DFT results

| Compound | Symmetry | System | measured | Functional | Remark | Result |
|---|---|---|---|---|---|---|
| Mn₂W | Fd3̄m | - | - | SevenNet-l3i5 (machine-learned potential) | - | mean atomic volume 12 A^3/atom |
| Al₂VZr | P4/mmm | - | - | LDA | - | mean atomic volume 16 A^3/atom |
| RbYS2 | R3m | - | - | OFR2 | - | calculated min. direct gap 3.136 eV |
| CuAu-ordered AlAs₂Ga | - | 3 GPa | - | r²SCAN | - | calculated min. direct gap 1.747 eV |
| AlRbSi | P6₃/mmc | - | - | LDA | - | formation enthalpy 0.0 eV per atom |
| AsSSn₂ | R3̄m | - | - | GGA-PBEsol | - | formation enthalpy -0.2 eV per atom |
| Al₄As₅Ga | R3m | - | - | r²SCAN | without LO-TO splitting | ω_max(Γ) 390 cm-1 |
| MgS₂Sc | R3̄m | - | - | AM05 | - | electronic DOS in a window of about ±0.2 eV centered on the Fermi energy 0.417 states/eV per atom; mean carrier speed at the Fermi energy 4.675 10⁵ m/s |
| Mo₂NiPtTi₈ | I4/mmm | (100) plane strained biaxially by -0.75% | - | PBEsol+DMFT | - | largest local d moment surviving at long times in the paramagnet 0.172 μ_B; largest instantaneous d-shell magnetic moment 1.754 μ_B; mass enhancement factor 1.182 |
| CaCu₄La | Imm2 | - | - | GGA-PBEsol | - | K_0 70 GPa |
| TiPd5Zn | P4/mmm | - | - | LDA | - | formation enthalpy -0.5 eV per atom |
| F₂HTl | R3̄m | uniaxial [0001] strain of -1% | - | r²SCAN | - | calculated electronic band gap 4.0 eV |
| O₂Te | P2₁2₁2₁ | - | O2Te (paratellurite, P41212): thermal conductivity = 3 W/(m K) (single crystal) | GGA-PBEsol | - | lowest Γ-point phonon frequency excluding acoustic modes (imaginary reported as negative) 56.38 cm-1; average lattice thermal conductivity at 300 K 2.238 W m-1 K-1; isotopically pure lattice thermal conductivity κ_pure at 300 K, averaged over x, y and z 2.246 W m-1 K-1 |
| Cl₂Fr₂K₂O | I4/mmm | - | - | GGA-PBEsol | doubtful | low-frequency dielectric constant 10 |
| As₃B₄Ga₂Sb₃ | P3m1 | - | - | PET-MAD-S 1.6 (machine-learned potential) | without LO-TO splitting | ω_max(Γ) 647 cm-1 |
| Co₆HfSc₄Ta | I4/mmm | - | - | SevenNet-0 (machine-learned potential) | - | K_0 130 GPa |